Simulation summary

rhombohedral LAO (R-3c), sulfur–vacancy defect pair (S_O–V_O), in the lowest-energy configuration along its migration path by r2SCAN (remark: rough, as the host's stress is far from linear; a rival form or path lies close; not checked against measurements) → lowest principal value of the defect elastic dipole, q = +2, Fermi energy at the valence-band maximum (expansion positive) 14.2 eV, elastic dipole tensor, middle principal component, q = +2, EF at VBM, positive if the defect expands the lattice 20.6 eV, elastic dipole tensor, max. principal value (q = +2, EF at VBM, > 0 for expansion) 27.4 eV